DFT results

With r2SCAN+SOC, we obtain for Ge_Si^{0} (site 2 of 10) in monoclinic Sn3GeSi10 [No. 8] (42-atom simulation cell, with respect to the elemental phases) (remark: doubtful: it includes the strain energy of another functional's geometry) an E_f of -0.07 eV.
Calculations on Cs_K (next to 6 Bi and 8 K) in rhombohedral K5AuBi2 [No. 166] (1 in every 20 substituted) with PBEsol+D3(BJ) (remark: doubtful: it includes the strain energy of another functional's geometry) yield a substitution energy E_sub of -0.15 eV.